Computed values

Within PET-OMat-S (machine-learned potential), the (10-10) surface of 4H-SiC [P63mc] (10.7 Å film, hydrogen-capped) is found to have a surface energy relative to the bulk and H2 molecules of -0.170 J/m². a Ge-IV(1 1 0) slab (d_slab = 9.8 Å, hydrogen termination) was studied in DFT-LDA (remark: doubtful: it includes the strain energy of another functional's geometry), where its surface energy relative to the bulk and H2 molecules equals 0.134 J/m². The (110) surface of zinc-blende SiGe [F-43m] (3.9 Å film, hydrogen-capped) was studied in DFT (PBEsol), where its surface energy relative to the bulk and H2 molecules equals 0.245 J/m². Within DFT (PBEsol), the (1 1 0) face of diamond (C) (d_slab = 12.6 Å, hydrogen termination) (remark: doubtful: it includes the strain energy of another functional's geometry) is found to have a surface energy relative to the bulk and H2 molecules of -0.804 J/m².